{"formula": "monoclinic VSn₂PtS₈", "sg": "P2/m", "case": "-2.4% uniaxial strain along [100]", "xc": "PBEsol+DMFT", "long-time d-shell moment in the paramagnet (maximum over sites) [μ_B]": 0.984, "largest instantaneous d-shell moment m_inst [μ_B]": 1.923, "quasi-particle mass in units of the bare band mass": 1.994}